DFT results

* one additional Ga atom in a low-density amorphous SiO2 network, charge state +1, averaged over cells: DD-PBE0 on r²SCAN geometries (remark: not checked against measurements; the glass is a bond-switching model) energy barrier to migrate 10 Å from the most stable site 0.39 eV
* interstitial Fe in amorphous Al2O3, charge state +2, averaged over cells: r²SCAN (remark: not checked against measurements; a learned potential made the glass; the glass settles at the lowest site, which raises the barrier) energy barrier to migrate 10 Å from the most stable site 2.79 eV
* an extra Sn atom in amorphous InGaZnO4, charge +4, mean over cells: r²SCAN (remark: not checked against measurements; a learned potential made the glass; a lower path may be missing) energy barrier to migrate 10 Å from the most stable site 3.24 eV
* an extra La atom in amorphous La2Si2O7, charge +3, mean over cells: r²SCAN+rVV10 on r²SCAN geometries (remark: not checked against measurements; a learned potential made the glass) energy barrier to migrate 10 Å from the most stable site 4.31 eV